- monoclinic LaO8ScTa2 in Cm, +1% strain applied along the [100] axis: BLYP (remark: doubtful) hole mass (harmonic mean over directions) 4.572 m_e
- tetragonal Al2LaO6Y in I-42m, (001)-plane biaxial strain: +1.6%: GGA-PBE (remark: doubtful) hole mass (harmonic mean over directions) 2.369 m_e